Formula & Space group & Case & Method & Remark & Result \\
\hline
a-In–Ga–Zn–O with cation ratio In:Ga:Zn = 2:1:2 & - & pristine & r²SCAN with semicore states & such values missed their lab check; a learned potential made the glass & mean size of the quadrupole coupling C_Q of ⁶⁷Zn (highest of 4 quenched samples) 24.8 MHz; scatter (1σ) of the mean size of the quadrupole coupling C_Q of ⁶⁷Zn (over 4 quenched samples) 1.8 MHz; mean size of the quadrupole coupling C_Q of ⁷¹Ga (mean over 4 quenched samples) 17.6 MHz; mean size of the quadrupole coupling C_Q of ⁷¹Ga (lowest of 4 quenched samples) 16.8 MHz; mean size of the quadrupole coupling C_Q of ⁷¹Ga (highest of 4 quenched samples) 18.7 MHz; scatter (1σ) of the mean size of the quadrupole coupling C_Q of ⁷¹Ga (over 4 quenched samples) 0.8 MHz \\
Mo(NH$_{2}$)F$_{2}$* + H* → Mo(NH$_{2}$)F* + HF* on the Mo/N-terminated β-Mo$_{2}$N(001) surface & - & - & r²SCAN+rVV10//rev-vdW-DF2 & the same calculation in rev-vdW-DF2 missed its lab check & E$_{act}$ vs. separately adsorbed reactants 1.74 eV \\
the aqueous cleavage of the Si-N bond of Si(OH)3-NHSiF3 (a cluster model of silicon nitride) by H3PO4 & - & 3 further explicit waters, etchant at 1 mol/L, associative path & ωB97M-V/SMD//B3LYP-D4 & this method missed its lab check & electronic energy of the entrance-channel complex relative to the separated-reactant asymptote -49.8 kJ mol⁻¹; electronic energy of TS1 (Si–O bond formation) relative to the isolated reactants -25.3 kJ mol⁻¹; electronic energy of INT1 (adduct) relative to the isolated reactants -41.6 kJ mol⁻¹; ΔE$_{elec}$ of the H-transfer transition state TS2 vs. separated reactants -21.4 kJ mol⁻¹; electronic energy of the addition intermediate Int2 relative to the separated-reactant asymptote -44.1 kJ mol⁻¹; electronic energy of the hydrogen-transfer transition state (TS3) referenced to the infinitely separated reactants -3.3 kJ mol⁻¹ \\
a-WO$_{3}$ surface (4.1 OH nm⁻²) representing the native oxide of tungsten & - & bis(ethylcyclopentadienyl)ruthenium adsorbed on a full inhibitor layer of bis(dimethylamino)dimethylsilane (bound by SiMe2(NMe2)2 + 2 H* → SiC4H13N* + C2H7N; 2.0 per nm²), simulation cell cross-section 1.46 nm² & HSE06-D3(BJ)//r²SCAN+rVV10 & not checked against measurements; one patch of a glass that a learned potential made & molecular adsorption energy, E(surface + molecule) − E(surface) − E(molecule) -0.88 eV \\
Cu & Fm$\bar{3}$m & interstitial-interstitial C–H complex, supercell of 108 sites, d(C–H) = 4.38 Å, no host neighbors in common, CN(C–Cu) = 6, CN(H–Cu) = 6 & RPBE on rescaled r²SCAN geometries & not checked against measurements & E$_{bind}$ (> 0 attractive, < 0 repulsive) 0.010 eV \\
HCl on β-Si$_{3}$N$_{4}$(0001) with surface coverages of 6.0 OH/nm² and 6.0 NH/nm² & - & molecular adsorption, coverage 0.67 nm⁻² & r²SCAN+rVV10 & the surface is metastable, as it has a lower form & adsorbate charge state from Bader charge analysis (net charge, electron gain negative) -0.02 e; vacuum level shift ΔE$_{vac}$ due to adsorption 0.08 eV \\
Al_Zr–V_O pair at the 180° domain wall lying in the (010) plane of the polar o-phase (Pca2₁) of ZrO$_{2}$ & - & Pbca-like DW, reversed tetragonal mode, in-register polar layers, q = +1, pair at nonpolar parent positions (0, 0, 0) and (0.25, -0.25, 0.25), O site (CN = 3), A$_{DW}$ = 54 Å² per pair, DW motion via the through-cation-plane O path & PBEsol on r²SCAN+rVV10 geometries & not checked against measurements & domain-wall propagation barrier in the absence of the defect, at equal wall area 0.650 eV \\
Ru(CH$_{2}$CHCHCHCHCH)(C$_{6}$H$_{6}$) (with cyclic CH$_{2}$CHCHCHCHCH) adsorbed on the Ru(10$\bar{1}$1) slab & - & - & rev-vdW-DF2 & - & shortest Ru_ads–Ru_surf distance 2.32 Å; shortest C–Ru bond length between adsorbate and surface 2.13 Å; r$_{max}$(C–C), adsorbate-internal bonds 1.53 Å; longest Ru-C bond length in the adsorbate 2.18 Å \\
clean (110) surface of tungsten & - & surface W atom (bonded to 10 W, and to Cl of the adsorbate; level with the adsorbate-free surface's top heavy atom; one of 8 alike) beside reacted Si(nPr)Cl3 (split into C3H7Si (on W) and 3 × Cl (on W)), adsorption density 0.88 nm⁻² & r²SCAN on r²SCAN+rVV10 geometries & other products may be lower & ground-state q$_{Bader}$(W) 0.15 e; Q$_{Bader}$ of W (final state, incl. core-hole charge) -0.42 e; CLS_max − CLS_min for W 4f7/2 over like atoms (initial state) 0.12 eV \\
reaction N$_{2}$H$_{4}$* + Br* → NH$_{2}$NH* + HBr* on Mo(110) precovered with 5.3 Br per nm² & - & cell cross-section 1.12 nm^2 & rev-vdW-DF2 & this method missed its lab check on clean surfaces' barriers; the layer rearranges into a higher form than its reference, and a lower one may exist & transition-state energy relative to the separately adsorbed products 0.72 eV \\
gaseous Mo(NtBu)(NMe2) & - & name: (tert-butylimido)(dimethylamido)molybdenum & ωB97M-V without VV10//ωB97X-D3(BJ) & - & permanent dipole moment (PDM) 1.51 D \\
(101)-oriented alpha-cristobalite SiO$_{2}$ with 4.9 Q3 Si-OH surface sites per nm² & - & band of the bend of OH bonded to Si (mixed with the motion of the slab's own bonds; the higher in wavenumber of 2 such; 3 modes per cell) at the reacting site before the step Mo(CO)6 → Mo(CO)5* + CO, supercell cross-section 1.6 nm² & rev-vdW-DF2 & not checked against measurements & infrared band strength per cell for out-of-plane polarisation 50 km/mol \\
ordered Hf$_{0.5}$Zr$_{0.5}$O$_{2}$ & P2$_{1}$ & interstitial phosphorus atom, ordered alloy & DFT-HSE06 & a lower state may be missing; an unsure finite-size correction; the host's gap may be too narrow; this method missed its lab check & (+5/+3) charge transition level above the VBM 2.69 eV; (+5/+3) charge transition level below the CBM 3.06 eV \\
tetragonal (P42/nmc) ZrO$_{2}$ doped with 6.25 at.% Ge (cation basis) & - & epitaxially strained to the (001) plane of the polar phase at +2% biaxial strain, in its own lowest-energy orientation, single Zr$_{30}$Ge$_{2}$O$_{64}$ SQS & DFT-r2SCAN & not checked against measurements; the tetragonal cell is distorted, and is tetragonal only on average & pseudocubic short-axis length 5.068 Å; middle pseudocubic lattice parameter 5.154 Å; length of the longest pseudocubic cell edge 5.425 Å \\
β-Ga$_{2}$O$_{3}$ & C2/m & pair made of nitrogen on the oxygen site and nitrogen on the oxygen site, global-minimum configuration found for each charge state & DD-r²SCAN & the pair may not be bound; not checked against measurements & lowest eigenvalue of the elastic dipole tensor in charge state -2, with the Fermi level at the VBM (positive for lattice expansion) 7.3 eV; intermediate principal double-force moment of the defect (elastic dipole, positive = expansive), charge -2, Fermi level at the top of the valence band 9.9 eV; highest principal component of the elastic dipole tensor, P$_{max}$ (charge state -2, Fermi level at the valence band maximum, positive for expansion of the host) 11.0 eV \\
a-In–Ga–Zn–O with cation ratio In:Ga:Zn = 4:2:3 & - & In atom (bonded to 5 O and 1 H; to 6 O without the defect; 2.23 Å from the defect) at an O vacancy holding one H (charge -1; as H on metal; the missing O was bonded to 3 In and 1 Zn; nearest metals In at 2.2 Å, In at 2.2 Å, Zn at 2.3 Å, In at 2.3 Å and Ga at 3.2 Å) & DFT-r2SCAN & not checked against measurements; a learned potential made the glass; it may ionize in a larger cell; metals trap two of the electrons, and in HSE06 such forms are almost never as stable as charge +1; without the cell's charged background, about 0.2 eV higher per unit of positive charge; with the core hole its sign may differ & In 1s BE shift (initial state only) vs. mean In BE of the defect-free film 0.04 eV; initial-state In 1s core-level binding energy shift relative to the same atom in the defect-free structure 0.36 eV \\